{"compound": "Y(OH)F2·H2O", "space_group": "Pnma", "method": "r2SCAN+rVV10", "cell volume per atom [Å3/atom]": 8.9}
{"compound": "LiAg(OH)2", "space_group": "C2", "method": "HSE06", "cell volume per atom [Å3/atom]": 11.0}
{"compound": "PtIr2Fe2Mn", "space_group": "C2/m, monoclinic", "method": "r2SCAN", "cell volume per atom [Å3/atom]": 13.9}
{"compound": "TiV2O7", "space_group": "P21/m", "method": "r2SCAN+U", "cell volume per atom [Å3/atom]": 11.7}